Computed values

Calculations on the gas-phase dissociation WCp(CO)(NO)⁻ → WCp(NO)⁻ + CO with ωB97M-V//ωB97X-D3(BJ) (remark: not checked against measurements; far from the other functionals) yield a dissociation energy (T = 0 K) of 2.50 eV.

Calculations on the reaction HI* → H* + I* on Si-terminated NbSi2(10-12) with optB88-vdW//rev-vdW-DF2 (remark: not checked against measurements) yield an energy of reaction with all species adsorbed separately of -1.74 eV.

Calculations on an O atom (bonded to 1 In, 1 Ga and 2 Zn at 1.89 to 2.19 Å) in amorphous InGaZnO4 (cooled at 3 K/ps) (defect-free, quenched sample 7) with r2SCAN (remark: such values missed their lab check; a learned potential made the glass) yield an oxygen-17 quadrupolar coupling C_Q of 2.89 MHz and a η (EFG) of 0.75.

With r²SCAN+rVV10//rev-vdW-DF2, we obtain for Si(CH₃)₃(OH) adsorbed on the Ru (0001) facet (remark: the same calculation in rev-vdW-DF2 missed its lab check) an adsorption energy E_ads (negative = bound) of -1.10 eV and a reaction energy of formation from gaseous CH₄, SiH₄, H₂O and H₂ of -1.27 eV.